According to r²SCAN+rVV10, PbHgF6 (space group R-3) has a theoretical E_gap of 1.87 eV.
At the r²SCAN+rVV10 level, LaTaO2F4 (space group C2/m) shows a theoretical E_gap of 3.63 eV.
At the DD-r²SCANH with spin-orbit coupling level, Ca2ScNbO6 (space group P21/c) shows a theoretical E_gap of 5.71 eV.
According to DD-RSH-CAM with spin-orbit coupling, K2ZnO2 (space group Ibam) has a theoretical E_gap of 5.73 eV.
At the DFT-PBE level, CePa2 (space group P6/mmm) shows a theoretical E_gap of 0.00 eV.
According to DFT (r2SCAN), Al5As4P (space group Cmc21) has a theoretical E_gap of 2.15 eV.
At the hybrid DFT (HSE06) level, LiGeBO4 (space group I-4) shows a theoretical E_gap of 6.83 eV.
According to GW (G₀W₀@r²SCAN), ZnInGaO4 (space group R3m) has a theoretical E_gap of 3.48 eV. In experiments on ZnInGaO4 (phase not stated), the band gap is 3.4 eV.
At the DFT (r2SCAN) level, HfGeTe (space group P4/nmm) shows a theoretical E_gap of 0.00 eV.
According to r²SCAN+rVV10, MgTeO4 (space group P21/c) has a theoretical E_gap of 2.21 eV.
According to DFT (r2SCAN), LaThGeAs (space group P4/mmm) has a theoretical E_gap of 0.00 eV.
According to DFT (r2SCAN), Zr2TlN MAX phase has a theoretical E_gap of 0.00 eV.